DFT results

## WTiCN (R3m)
r2SCAN+SOC results
remark: doubtful: it includes the strain energy of another functional's geometry
formation energy: -0.78 eV/atom

## NbSiC2 (P6_3mc)
PBE results
formation energy: 0.10 eV/atom

## BiCuLi2 (Fm-3m), at a pressure of 16 GPa
PBEsol results
lowest optical phonon at the zone centre (negative if imaginary): 113.8 cm⁻¹

## MgKSb (P4/nmm)
LDA results
remark: doubtful
lowest optical phonon at the zone centre (negative if imaginary): 76.75 cm⁻¹

## zincblende cadmium(II) selenide
SevenNet-0 (machine-learned potential) results
bulk modulus: 45 GPa
experiment: CdSe (P63mc): bulk modulus 53 GPa

## rock-salt TlBr (Fm-3m)
PBEsol results
remark: without LO-TO splitting
highest zone-center phonon frequency: 59 cm-1
experiment: TlBr (Pm-3m): zone-centre TO phonon 43 cm⁻¹ (infrared reflectivity oscillator fit)

## alpha-quartz germanium(IV) oxide, uniaxially strained by +1.5% along [1-100], zero transverse strain
rigid-ion Morse (force field) results
energy relative to the unstrained cell: 0.604 meV/atom
uniaxial stress, positive in tension: 0.802 GPa

## paraelectric caesium dihydrogen phosphate, under +2.25% shear between [001] and [010]
LAK results
mean electron effective mass: 0.46 m_e

## PtPdSi2 (Pmn21), -1% uniaxial strain along [100]
MACE-MPA-0 (machine-learned potential) results
volume: 14.9 Å³/atom

## Sn4Pb2S3Se3 (P2/m), biaxially strained by +0.8% in the (001) plane
PBEsol results
lattice constant a: 7.294 Å
lattice constant b: 4.210 Å
lattice constant c: 10.13 Å
density: 6.526 g/cm³
mean distance to the nearest neighbour: 2.946 Å
shortest distance from Sn to its first shell of neighbours: 2.931 Å

## TiZr2HfN4 (Pmm2), uniaxial strain ε = +1.5% along [100]
r2SCAN results
computed band gap: 0.00 eV

## ordered ZnTe0.25Se0.75 (P-43m)
PET-OMAD-S (machine-learned potential) results
formation energy: -0.59 eV/atom

## CdPbSTe (Pmmn)
PBE results
formation energy: -0.40 eV/atom

## NiPdPtFe (Pmmm)
PBE results
net magnetic moment: 1.14 μB/atom

## Bi2Se2Te, 2D sheet, ε_biax = +2% in plane
MACE-MPA-0+D3(BJ) (machine-learned potential) results
energy relative to the unstrained cell: 5.498 meV/atom
mean in-plane stress, positive in tension: 1.380 N/m

## Sn6Cu5Co (P-3m1), uniaxial strain ε = +1% along [1-100]
PBE results
computed band gap: 0.00 eV

## ZnCuCs6Cl10 (I-42m)
PBEsol results
largest spin moment on one atom: 0.502 μB

## indium monophosphide (InP), biaxially strained by +3% in the (001) plane
RPBE results
energy relative to the unstrained cell: 11.68 meV/atom
mean in-plane stress, positive in tension: 2.227 GPa

## R8 elemental silicon (R-3)
GFN1-xTB (tight binding) results
bulk modulus: 72 GPa
experiment: bulk modulus 108 GPa (Si-XII (r8), pressure derivative fixed at 5, compression)

## HfPtS2Se2 (Pm), +4.5% shear strain between [010] and [100]
PBE+D3(BJ) results
mean distance to the nearest neighbour: 2.477 Å
shortest distance from Se to its first shell of neighbours: 2.527 Å
longest distance from Se to its first shell of neighbours: 2.725 Å

## TiZrBa2O6 (P4/mmm)
PBEsol results
formation energy: -3.29 eV/atom

## ordered Hf0.25Zr0.75Se2 (C2/c)
PBE+rVV10L results
remark: doubtful: it includes the strain energy of another functional's geometry
formation energy: -1.18 eV/atom

## CoCuSeTe (R3m)
PBEsol results
formation energy: -0.04 eV/atom

## AlNiRhFe (Pmmm)
PBE results
density of states within about 0.2 eV of the Fermi level: 0.882 states/eV per atom
mean Fermi velocity: 2.620 10⁵ m/s
spin polarisation near the Fermi level: -66.79 %
largest spin moment on one atom: 2.834 μB